CaF2-type NiSi$_{2}$, Ta atom occupying a Ni lattice site ($\mathrm{Ta_{Ni}}$), 1 in 8; optB88-vdW; density of states within about 0.4 eV of the Fermi energy 0.373 states/eV per atom
Mg$_{2}$Ni$_{3}$In$_{3}$ in No. 193, Si atom occupying an In lattice site ($\mathrm{Si_{In}}$), 1 in 12; r²SCAN+SOC; density of states within about 0.4 eV of the Fermi energy 0.370 states/eV per atom
La$_{2}$Cu$_{9}$Mn$_{3}$As$_{7}$ in No. 174, Ba atom occupying a La lattice site ($\mathrm{Ba_{La}}$) (18-fold site), 1 in 4; r2SCAN (remark: not the ground state); density of states within about 0.4 eV of the Fermi energy 0.219 states/eV per atom; spin polarisation near the Fermi level 15.43 %; total spin moment per cell 27.63 μB; largest on-site spin moment 4.098 μB
Hf$_{2}$NbCr$_{2}$C$_{5}$ in No. 160, neutral Hf-on-Nb antisite defect ($\mathrm{Hf_{Nb}}$), 40-atom cell; PBEsol; density of states within about 0.4 eV of the Fermi energy 0.406 states/eV per atom; spin polarisation near the Fermi level 15.47 %; total spin moment per cell 7.301 μB; largest on-site spin moment 1.405 μB
NbCu2 in P6/mmm, Hf substituting for Nb, 1 in 12; HSE06 (remark: doubtful); density of states within about 0.4 eV of the Fermi energy 0.234 states/eV per atom
Ir$_{5}$Sn$_{7}$ in No. 107; sX-LDA; density of states within about 0.4 eV of the Fermi energy 0.323 states/eV per atom
ZrNbZn$_{6}$ in No. 123, Mg atom occupying a Zn lattice site ($\mathrm{Mg_{Zn}}$) (next to 4 Nb and 8 Zn), 1 in 24; BEEF-vdW; density of states within about 0.4 eV of the Fermi energy 0.566 states/eV per atom
La$_{2}$Zn$_{3}$AlGe$_{4}$ in No. 21, Ni atom occupying a Ge lattice site ($\mathrm{Ni_{Ge}}$) (site 1 of 3), 1 in 12; r2SCAN; density of states within about 0.4 eV of the Fermi energy 0.332 states/eV per atom
Ta$_{2}$W$_{2}$S$_{3}$Se$_{5}$ in No. 156, neutral W vacancy ($\mathrm{V_{W}}$) (site 2 of 2), 48-atom cell; r²SCAN+rVV10; density of states within about 0.4 eV of the Fermi energy 0.470 states/eV per atom
Y$_{6}$PdCu$_{5}$ in No. 65, Pt atom occupying a Cu lattice site ($\mathrm{Pt_{Cu}}$) (site 2 of 3), 1 in 15; LDA; density of states within about 0.4 eV of the Fermi energy 0.702 states/eV per atom
Nb$_{2}$Ni$_{7}$ in No. 12; HISS (remark: doubtful: this method may have relaxed the cell to another structure than the given one); density of states within about 0.4 eV of the Fermi energy 0.445 states/eV per atom
Hf$_{2}$NbC$_{3}$ in No. 139, neutral Hf vacancy ($\mathrm{V_{Hf}}$), 30-atom cell; r2SCAN; density of states within about 0.4 eV of the Fermi energy 0.221 states/eV per atom